Calculations on PdHg (P2₁3) with r2SCAN meta-GGA yield a field gradient Vzz (Hg) of -15.5 ×10²¹ V/m² and a field gradient's asymmetry (Hg) of 0.00.
With r2SCAN meta-GGA, we obtain for Ca₂Pt₂Sn (C2/c) a field gradient Vzz (Pt) of 31.4 ×10²¹ V/m² and a field gradient's asymmetry (Pt) of 0.69.
Calculations on Sc3Pt2Zn9 (Immm) with r2SCAN meta-GGA yield a field gradient Vzz (Pt) of -16.2 ×10²¹ V/m² and a field gradient's asymmetry (Pt) of 0.83.
With r2SCAN meta-GGA, we obtain for ZrAuGe (Pnma) a field gradient Vzz (Au) of 9.07 ×10²¹ V/m² and a field gradient's asymmetry (Au) of 0.49.
Calculations on C₁₂H₁₀Hg (P2₁/c) with r2SCAN+rVV10 yield a field gradient Vzz (Hg) of -124 ×10²¹ V/m², a field gradient's asymmetry (Hg) of 0.13, a quadrupole coupling size (Hg) of 1163 MHz and a highest NQR line (Hg) of 583 MHz.
Calculations on TiTaCuAu (P4mm) with r2SCAN meta-GGA yield a field gradient Vzz (Au) of -15.9 ×10²¹ V/m², a field gradient's asymmetry (Au) of 0.00, a quadrupole coupling size (Au) of 210 MHz and a highest NQR line (Au) of 105 MHz.
Calculations on SrCu₃Au₂ (P6/mmm) with r2SCAN meta-GGA yield a field gradient Vzz (Au) of -23.3 ×10²¹ V/m², a field gradient's asymmetry (Au) of 0.00, a quadrupole coupling size (Au) of 308 MHz and a highest NQR line (Au) of 154 MHz.
With r2SCAN meta-GGA, we obtain for Ba₆AuZn₂N (P2₁/c) a field gradient Vzz (Au) of 3.44 ×10²¹ V/m², a field gradient's asymmetry (Au) of 0.37, a quadrupole coupling size (Au) of 45.5 MHz, a highest NQR line (Au) of 23.3 MHz, a field gradient Vzz (Zn) of 1.14 ×10²¹ V/m² and a field gradient's asymmetry (Zn) of 0.68.